DFT results

At the DFT-PBEsol level, neutral carbon in an interstitial position (C_i) in tetragonal HfRuGa5 intermetallic (space group P4/mmm, no. 123) (cell size N_atoms = 28) shows a density of states N(E) averaged over approximately EF ± 0.4 eV of 0.359 states/eV per atom.

According to DFT-HSE06, neutral nickel on the copper site (Ni_Cu) (next to 8 Al, 3 Cu and 3 Ni) in orthorhombic CoNi2Cu3Al6 intermetallic (space group Cmmm, no. 65) (cell size N_atoms = 24) has a density of states N(E) averaged over approximately EF ± 0.4 eV of 0.223 states/eV per atom, a spin polarization near the Fermi level of -12.06 %, a total magnetic moment per cell of 2.709 μB and a maximum spin magnetic moment on a single atom of 1.401 μB.

At the DFT-PBEsol level, the neutral germanium vacancy (V_Ge) in tetragonal lanthanum zirconium germanide (LaZrGe) (space group P4/nmm, no. 129) (cell size N_atoms = 24) shows a density of states N(E) averaged over approximately EF ± 0.4 eV of 1.218 states/eV per atom.

At the DFT (LDA) level, triclinic MgZr5In6 intermetallic (space group P-1, no. 2) shows a density of states N(E) averaged over approximately EF ± 0.4 eV of 0.624 states/eV per atom.